- WRu5Si4 (space group P4/mmm): r2SCAN compression modulus 293 GPa
- In3Ni2La3 (space group P-62m, no. 189): r2SCAN compression modulus 64 GPa